Computed values

reaction AlH(CH<sub>3</sub>)<sub>2</sub>* + NiCl<sub>2</sub>* → AlH(CH<sub>3</sub>)<sub>2</sub>Cl* + NiCl* on the Al-terminated Ni<sub>2</sub>Al<sub>3</sub>(10-11) surface by rev-vdW-DF2 => Ni-Cl bond length in the transition state (breaking bond) 2.95 Å, Al-Cl bond length in the transition state (forming bond) 3.66 Å, magnitude of the imaginary frequency at the transition state in the rigid-slab approximation 61 cm⁻¹, net Bader charge of the adsorbate at the transition state -3.41 e, zero-point vibrational energy correction to the forward reaction barrier 0.01 eV